We ran DFT-HSE06 on a (11-20)-oriented film of CrLiSe2 (about 7 Å thick ({110} on the underlying cubic axes), with Na for the outermost Li) and found that its largest local spin magnetic moment μ_spin is 3.175 μB. When VBaF6 [R-3m] is calculated with DFT-PBEsol, the largest local spin magnetic moment μ_spin is 0.815 μB. When RhNiF6 (10-10) [R-3] (4.3 Å film) is calculated with r2SCAN+rVV10, the largest local spin magnetic moment μ_spin is 1.884 μB. When NiYF5 [C2/c] is calculated with DFT-HSE06 (remark: not the ground state), the largest local spin magnetic moment μ_spin is 1.805 μB. When a neutral Li vacancy (site 2 of 2) in Li3IrO4 [P-1] (32-atom cell) is calculated with DFT-r2SCAN, the largest local spin magnetic moment μ_spin is 0.930 μB. When MoSc2MgO6 [R3] is calculated with DFT (LDA), the largest local spin magnetic moment μ_spin is 0.945 μB. We ran PBEsol+U on manganese carbonate (MnCO3) [P2/c] (remark: not the ground state) and found that its largest local spin magnetic moment μ_spin is 4.661 μB. Measurements on MnCO3 (calcite, R-3c) find an ordered moment of 5 μB (for Mn). We ran DFT-r2SCAN on the (110) surface of Hf2Co4Ga3 [C2/m] (11.1 Å film) (remark: doubtful) and found that its largest local spin magnetic moment μ_spin is 1.430 μB. When Cu3TmBa2O6 [P4/mmm] is calculated with DFT-HSE06, the largest local spin magnetic moment μ_spin is 1.987 μB. When a neutral nitrogen-site vacancy in TaSrNO2 [I4cm] (40-atom cell) is calculated with DFT-PBEsol, the largest local spin magnetic moment μ_spin is 0.027 μB. When an atomically thin sheet of MnCaCl4 [P2/m] (1 layer) is calculated with DFT-HSE06, the largest local spin magnetic moment μ_spin is 4.583 μB. We ran HLE17 on a neutral niobium-site vacancy (site 2 of 2) in VWNb2S8 [Pmm2] (24-atom cell) and found that its largest local spin magnetic moment μ_spin is 1.443 μB. We ran HISS on Ni3Fr2S4 (110) [Fmmm] (10.1 Å film) and found that its largest local spin magnetic moment μ_spin is 0.825 μB. When a neutral nickel-site vacancy (site 3 of 3) in Ni5O8 [C2/m] (26-atom cell) is calculated with DFT-r2SCAN (remark: not the ground state), the largest local spin magnetic moment μ_spin is 1.458 μB. When murdochite-type MnMg6O8 is calculated with DFT (LDA), the largest local spin magnetic moment μ_spin is 2.690 μB. When nickel metasilicate (NiSiO3) [C2/c] is calculated with optB88-vdW, the largest local spin magnetic moment μ_spin is 1.627 μB. When a substitutional iodine impurity at the sulfur site in LiNaH2S2 [C2] (1 in 8) is calculated with SOGGA (remark: doubtful: the result may have an error that comes from the set-up or the analysis), the largest local spin magnetic moment μ_spin is 0.057 μB. We ran DFT-r2SCAN on Fe3Ca3Si2SbO14 [P321] (remark: not the ground state) and found that its largest local spin magnetic moment μ_spin is 3.912 μB. When FeLa2LiO6 [R-3] is calculated with DFT-PBEsol (remark: not the ground state), the largest local spin magnetic moment μ_spin is 2.230 μB. When RuFrF6 (11-20) [R-3m] (4.1 Å film) is calculated with r2SCAN+D3(BJ), the largest local spin magnetic moment μ_spin is 1.835 μB. When Ag4BC23F20 [Imm2] is calculated with HLE16, the largest local spin magnetic moment μ_spin is 0.246 μB. When OsBaF6 (11-20) [R-3] (3.7 Å film) is calculated with r2SCAN+D3(BJ)-ATM, the largest local spin magnetic moment μ_spin is 1.173 μB. We ran LDA+U on an atomically thin sheet of manganese(II) fluorosulfate (MnS2O6F2) [P-3] (1 layer) and found that its largest local spin magnetic moment μ_spin is 4.643 μB and its hole eff. mass (directional harmonic avg.) is 1.868 m0. We ran mTASK on quadruple perovskite Al4Mn3YO12 (remark: not the ground state) and found that its largest local spin magnetic moment μ_spin is 3.992 μB.